Computed values

When a Ca-for-Zr substitution (CaZr) in ordered Hf0.5Zr0.5O2 (space group P-1) (ordered phase of the alloy) is calculated with HSE06, the Ca–O nearest-neighbour bond length for charge +2 is 2.17 angstrom, the Δr(Ca) from the lattice site, q = +2 is 0.22 angstrom, the Ca–O nearest-neighbour bond length for charge +1 is 2.16 angstrom, the Δr(Ca) from the lattice site, q = +1 is 0.24 angstrom, the Ca–O nearest-neighbour bond length for charge 0 is 2.20 angstrom and the Δr(Ca) from the lattice site, q = 0 is 0.20 angstrom.